With DFT-PBEsol, we obtain for YPd6Zn5 in Cmmm a θD from the mean sound velocity of 298.2 K.
Calculations on the Ba2SrPd(0 1 0) surface in Immm (9.1 Å film) with rev-vdW-DF2 yield a density of states N(E) averaged over approximately EF ± 0.2 eV of 0.964 states/eV per atom.
With DFT-r2SCAN, we obtain for the (11-20) surface of Sn3SeTe2 in P-3m1 (6.5 Å film) a computed energy band gap of 0.00 eV.
Calculations on La2FePdO6 in R-3 with DFT-r2SCAN (remark: not the ground state) yield a lattice constant a of 5.680 Å, a unit cell dimension c of 13.36 Å, a theoretical density of 7.157 g/cm3, an average nearest-neighbour interatomic distance of 2.075 Å and a separation of the closest pair of atoms of 1.983 Å.
Calculations on substitutional Pd on the Rh site (PdRh) (next to 8 Rh and 4 Ru) in Ru4Rh5 in I4/mmm (1 in 15) with DFT-HSE06 yield an energy of substitution of 0.19 eV.
With r2SCAN+rVV10, we obtain for a neutral vacant O site (VO) (4-fold site) in BiFeAl2O6 in R3 (40-atom cell) (remark: not the ground state) a computed widest band gap in the vicinity of the Fermi level of 1.133 eV and a computed gap between the highest occupied and lowest unoccupied levels of 0.000 eV.
With SevenNet-0 (machine-learned potential), we obtain for the Ba2Au2Sn(1 0 0) surface in Immm (4.8 Å film) a surface energy σ of 0.35 J/m².
Calculations on LiLuSeS in P1 with DFT-PBEsol yield a V/N of 20.0 Å³ per atom.
Calculations on the cubic mercury(II) fluoride(1 1 0) surface (15.7 Å film) with r2SCAN+SOC yield an ionization potential of 7.40 eV.
Calculations on a sheet of Sn2PtS5Se in Cm (1 layer) with revTPSS (remark: doubtful: it includes the strain energy of another functional's geometry) yield a formation energy from the elements of -0.45 eV/atom.
With HSE12s, we obtain for TiVCrMn in P4mm (remark: doubtful: a missing or small moment may come from starting with too little spin, or none) a density of states N(E) averaged over approximately EF ± 0.2 eV of 0.870 states/eV per atom.
Calculations on ScSeS in P-1 with SOGGA (remark: doubtful: it includes the strain energy of another functional's geometry) yield a formation energy from the elements of -1.50 eV/atom.
With WC, we obtain for MgCN2 in P63/mmc (remark: doubtful: it includes the strain energy of another functional's geometry) a formation energy from the elements of -0.71 eV/atom. In experiments on MgCN2 (R-3m), the formation enthalpy is -60.3 kcal/mol (298 K).
With DFT-r2SCAN, we obtain for Be3HgTe4 in P-43m a formation energy from the elements of -0.34 eV/atom.
Calculations on a neutral vacant Nb site (VNb) in NbIrCo4 in F-43m (24-atom cell) with DFT-PBEsol yield a density of states N(E) averaged over approximately EF ± 0.4 eV of 1.297 states/eV per atom, a spin polarisation of the electronic states near the Fermi level of -50.74 %, a total magnetization of the cell of 24.87 μB and a highest spin moment of any atom of 1.574 μB.
With rVV10, we obtain for a nanosheet of OsOCl2 in Immm (1 layer) a cleavage energy Ecl of 0.36 J/m².
Calculations on the Ru2CoCu(11-20) surface in P-6m2 (7.8 Å film) with DFT-HSE06 yield a magnetization M of 1.24 μ_B/atom.
Calculations on the Cs4TlCl5(1 1 0) surface in I4 (7.6 Å film) with N12 yield an electron affinity χ of 1.15 eV.
Calculations on BaHg2AlGe in C2 with DFT-PBEsol yield a V/N of 24.6 Å³ per atom.
With DFT-r2SCAN, we obtain for Cr3Co5 in Cmmm (remark: doubtful) a V/N of 11.6 Å³ per atom.
Calculations on FeTi2Si2 in C2/m with DFT-r2SCAN yield a formation energy from the elements of -0.65 eV/atom.
With DFT-HSE06, we obtain for the (001) surface of HfVGe in P4/nmm (14.4 Å film) a computed energy band gap of 0.00 eV.
Calculations on Pb4TeSO10 in Cm with GW (G0W0@PBE) yield a computed energy band gap of 3.64 eV.
Calculations on the SbAlTe3(0 1 0) surface in P21/m (6.1 Å film) with DFT-HSE06 yield an ionization potential of 5.77 eV.
Calculations on La3Au2As4 in C2/m with MACE-MPA-0 (machine-learned potential) (remark: without LO-TO splitting) yield a highest optical phonon frequency at Γ of 197 cm⁻¹.
Calculations on a neutral Cu vacancy (site 2 of 4) in AuCu7Sn8 in P-3m1 (48-atom cell) with DFT-r2SCAN yield a density of states N(E) averaged over approximately EF ± 0.4 eV of 0.322 states/eV per atom.
Calculations on substitutional Mo on the Mn site (MoMn) in Heusler Co2MnGa in Fm-3m (1 in 8) with optB88-vdW (remark: doubtful: it includes the strain energy of another functional's geometry) yield an energy of substitution of 0.28 eV.
Calculations on the KClF6(11-20) surface in R-3 (7.5 Å film) with PET-MAD-S 1.6+D3(BJ) (machine-learned potential) yield a surface energy σ of 0.16 J/m².
Calculations on substitutional Pd on the Ir site (PdIr) in Cu3Au-type TaIr3 (1 in 24) with HSE12s yield a density of states N(E) averaged over approximately EF ± 0.4 eV of 0.248 states/eV per atom.
Calculations on substitutional Pb on the Ga site (PbGa) (next to 2 N) in Ga3NAs2 in C2221 (1 in 12) with DFT-HSE06 yield a computed gap between the highest occupied and lowest unoccupied levels of 0.000 eV.
With HISS, we obtain for the YRh2Ga2(1 0 0) surface in P4/nmm (6.3 Å film) a computed energy band gap of 0.00 eV.
Calculations on Pb substituting for Si (next to 4 Si and 4 Zr) in ZrSi2 in C2/c (1 in 20) with DFT-r2SCAN yield a density of states N(E) averaged over approximately EF ± 0.4 eV of 0.263 states/eV per atom.